{"compound": "tin silicide (SnSi2)", "space_group": "Imma", "system": "-1.5% equibiaxial strain in (001)", "method": "DFT-HSE06", "calculated band gap [eV]": 0.00}